Calculated properties

We ran PBEsol+SOC on the (11-20) surface of CsEuS2 in R-3m (4.1 Å film) and found that its net magnetic moment is 1.49 μB per atom. We ran GGA-PBEsol on the (010) surface of CoCu2Al in C2/m (5.4 Å film) and found that its net magnetic moment is 0.25 μB per atom.